crystal & symmetry & system & functional & remark & result \\
\hline
aqueous cleavage of the Si-O bond of SiH3-OSiH3 (a cluster model of hydrogen silsesquioxane) by acid hydrolysis with H3O⁺ & - & 3 additional explicit H₂O, etchant at 1 mol L⁻¹, associative reaction path & r²SCAN-D4/SMD//B3LYP-D4 & this method missed its lab check; the change with temperature is unreliable; probably too high, as the hydronium must stay beside the bond & log10 of the Eyring rate per bond in s⁻¹ (80 °C, 1 mol/L of etchant) 0.9; log10 of the Eyring rate per bond in s⁻¹ (160 °C, 1 mol/L of etchant) 1.6 \\
the reaction CH3CH* → CH3* + CH* on Ni(111) & - & - & rev-vdW-DF2 & - & C-C distance in the transition state (breaking bond) 1.99 Å; magnitude of the transition state's imaginary frequency (rigid slab) 384 cm-1; net Bader charge on the adsorbate in the transition state -0.39 e; zero-point correction to the forward barrier -0.04 eV \\
unsaturated bond on a C atom bonded to three Si atoms, close to the interface of SiO$_{2}$ on the polar faces of 4H-SiC, model 4 & - & 0.8 Å into the 4H-SiC from interface 2, the C face, (000-1), of 4H-SiC against SiO2, total charge 0, reaction: C• + H2 → C-H + H & HSE06 + transition-state theory with a kT/h prefactor & one path at one site in one model; the products have a lower arrangement; this method missed its lab check & log10 of the zero-point-corrected reverse rate per second (at 125 °C) 7.7; log10 of the zero-point-corrected reverse rate per second (at 400 °C) 10.1 \\
TaC & Fm-3m & F migration by the interstitial mechanism, at rest F takes a site of C and pushes that atom out, under 1 bar of F2, as if the solution stayed dilute and no compound formed & r²SCAN + harmonic transition-state theory & not checked against measurements; one saddle of the network is mostly a move of host atoms, with an assumed prefactor & log10 of the permeability in atoms/(m s) (100 °C) -33.8; log10 of the permeability in atoms/(m s) (400 °C) -10.8; log10 of the permeability in atoms/(m s) (800 °C) -0.1 \\
orthorhombic Mo$_{2}$C & - & - & r²SCAN+rVV10//rev-vdW-DF2 & not checked against measurements & harmonic enthalpy of formation at 298 K -0.165 eV/atom \\
ZrO$_{2}$:(Sc,V) in the polar Pca2₁ phase, on 9.38% and 9.38% of cation sites respectively & - & σ = 0, Zr$_{26}$Sc$_{3}$V$_{3}$O$_{64}$ SQS (one configuration), monodomain, direction 1 = longest axis, direction 3 = +P defined from the fluorite structure & DFT (PBEsol) & not checked against measurements; functionals disagree widely & piezoelectric constant e33 -1.02 C/m² \\
reaction NH3* → NH2* + H* on Ru(0001) precovered with 1.3 dmpd per nm² & - & 1.59 nm² cell, dmpd: 2,4-dimethylpentadienyl & harmonic transition-state theory on RPBE//rev-vdW-DF2 & - & log10 of the forward rate constant in s⁻¹ (200 °C) 2.7; log10 of the forward rate constant in s⁻¹ (300 °C) 4.4; log10 of the forward rate constant in s⁻¹ (400 °C) 5.7; log10 of the backward rate constant in s⁻¹ (300 °C, per site at unit coverages) 2.5 \\
Ga-Zn-O in the amorphous phase (Ga:Zn at. ratio 1:2) & - & H atom (neighbours Ga at 1.68 Å (which has 4 O), Zn at 1.71 Å (3 O); nearest O at 2.45 and 2.68 Å) at an O vacancy holding one H (charge +1; as H on metal; the missing O was bonded to 1 Ga and 3 Zn; nearest metals Ga at 1.8 Å, Zn at 1.9 Å, Zn at 2.4 Å, Zn at 3.0 Å and Zn at 3.2 Å) & DFT (r2SCAN) & such values missed their lab check, which had only other elements; a learned potential made the glass & quadrupole coupling C_Q of ²H 0.075 MHz; field-gradient asymmetry η 0.26 \\
inward diffusion of F at the Si-terminated CoSi2(111) surface & - & 2.0 F atoms/nm², from its most stable site up to 2.58 Å deep to that 2.58 to 5.16 Å deep & r²SCAN+rVV10 on rescaled rev-vdW-DF2 geometries & not checked against measurements; the thin clean slab is slightly more stable with its upper planes slid & overall barrier (without zero-point energy) 0.66 eV \\
AlCl3 adsorbed on bare Ir(111) & - & coverage 0.98 per nm², intact & vdW-DF2 & the same calculation in r2SCAN+rVV10 missed its lab check & adsorption energy (against half a free Al2Cl6 molecule) -0.71 eV \\
amorphous SiO2 with 4.1 OH per nm² & - & surface O atom (bonded to H and Si, and to Hf of the adsorbate; donating an H bond to O; 1.3 Å below the adsorbate-free surface's top heavy atom; one of 2 alike) beside intact adsorbed HfCl4, coverage 0.69 per nm² & r²SCAN on r²SCAN+rVV10 geometries & one small patch, and a learned potential made the glass; the surface is metastable, as it has a lower form & Bader charge of O (ground state) -1.49 e; Bader charge of O (with the core hole, counting its charge) -0.91 e; range of the initial-state O 1s shifts over the like atoms (highest less lowest) 0.08 eV \\
reaction Rh(chd)* → Rh* + chd* on Rh(111) & - & chd: 1,3-cyclohexadiene & RPBE//rev-vdW-DF2 & DFT didn't follow the whole path & activation barrier from the adsorbed reactant 1.00 eV \\